Relaxed structures from a DFT study of Zn2SnO4 (P4122) with Ce on 3.12% of the Zn sites (7.7×10²⁰ cm⁻³); periodic array of neutral dopants, site beside 4 O, at the undoped r2SCAN lattice

They can include metastable forms, forms that only their symmetry keeps from distorting, and reference structures, such as a clean host or a free molecule. Many lattices were held, and may come from another functional.

A doped cell (1 Ce, 64 O, 16 Sn and 31 Zn atoms, net moment 0.9 μB), relaxed in r2SCAN on the undoped crystal's lattice:
112
Lattice="6.133 6.133 8.6148 6.133 -6.133 -8.6148 -6.133 6.133 -8.6148" pbc="T T T"
Ce 1.528 1.528 -13.999
O 1.55 -0.248 -12.729
O 2.936 -1.62 -10.811
O 0.079 1.586 -10.755
Zn 1.357 -0.033 -10.696
O 2.91 1.603 -10.692
Sn 1.428 3.125 -10.684
Zn 4.582 -1.551 -9.692
Zn -1.568 4.565 -9.692
Zn 4.583 4.563 -9.698
O 1.562 0.069 -8.667
O 4.513 -3.197 -8.572
O 4.576 0.057 -8.556
Zn -0.004 1.387 -8.613
Sn 3.077 1.43 -8.611
O 1.576 2.928 -8.649
O -1.569 2.924 -8.536
O 4.565 2.926 -8.538
Zn 1.555 4.591 -7.518
O 5.885 -4.583 -6.654
Sn 4.593 -3.023 -6.517
Zn 4.773 0.007 -6.465
O -0.044 1.573 -6.521
O 3.219 1.581 -6.542
O 6.085 1.566 -6.523
Sn -1.421 3.066 -6.467
Sn 4.713 3.068 -6.471
Zn -1.341 6.123 -6.468
Zn 4.645 6.093 -6.499
O 6.073 -1.615 -6.416
O 3.17 -1.529 -6.385
O -0.056 4.575 -6.39
O 3.204 4.558 -6.374
O 6.08 4.59 -6.397
O -2.937 4.548 -6.342
Zn 1.567 1.567 -5.384
Zn 7.698 1.553 -5.398
Zn 1.553 7.698 -5.371
O 4.548 -2.937 -4.426
O 4.575 -0.056 -4.379
O -1.529 3.17 -4.383
O 4.558 3.204 -4.395
O -1.615 6.073 -4.353
O 4.59 6.08 -4.371
Sn 3.066 -1.421 -4.302
Zn 6.123 -1.341 -4.3
O 7.705 -0.035 -4.256
Sn -3.023 4.593 -4.252
Zn 6.093 4.645 -4.27
Sn 3.068 4.713 -4.298
Zn 0.007 4.773 -4.304
O 1.573 -0.044 -4.247
O 1.581 3.219 -4.226
O 7.717 3.151 -4.204
O 1.566 6.085 -4.245
O 7.676 -2.773 -4.125
Zn 4.591 1.555 -3.251
Zn -1.546 7.692 -3.21
Zn 4.551 7.697 -3.225
O 2.924 -1.569 -2.233
O 6.173 -1.539 -2.189
O 9.074 -1.545 -2.213
Zn 1.387 -0.004 -2.155
Zn 7.498 0.014 -2.162
Sn 1.43 3.077 -2.157
O 6.175 4.546 -2.182
O 0.057 4.576 -2.212
O 2.926 4.565 -2.231
Zn 1.381 6.138 -2.15
Sn 1.431 9.202 -2.154
O 0.069 1.562 -2.102
O 2.928 1.576 -2.12
O 6.174 1.555 -2.094
O 9.05 1.559 -2.081
Sn 7.549 3.049 -2.134
O 0.06 7.699 -2.096
O 2.925 7.712 -2.071
Zn 4.563 4.583 -1.071
O 7.688 0.042 -0.06
Zn -0.033 1.357 -0.072
Sn 3.125 1.428 -0.085
O 1.603 2.91 -0.077
O 7.692 2.917 -0.072
O 1.566 6.193 -0.058
O 1.579 9.058 -0.083
O 4.594 0.04 0.035
O 10.679 0.042 0.029
O 1.586 0.079 -0.014
Zn 6.147 1.365 0.009
Sn 9.182 1.416 -0.02
Zn 0.005 7.514 -0.003
Sn 3.069 7.564 0.001
O 4.588 2.941 0.06
O 4.575 6.195 0.058
Zn 1.559 4.587 1.057
Zn 7.678 4.579 1.057
Zn 1.564 10.684 1.071
O 3.36 1.543 1.971
O 6.098 1.572 2.102
O 9.284 1.584 2.051
Sn 4.757 3.097 2.129
O 3.219 7.703 2.072
O 6.091 4.605 2.216
Zn 4.764 6.154 2.152
O 3.188 4.517 2.252
O 4.517 3.188 4.209
O 4.605 6.091 4.245
Sn 3.097 4.757 4.332
Zn 6.154 4.764 4.309
O 7.703 3.219 4.389
Zn 4.579 7.678 5.405
O 6.195 4.575 6.403
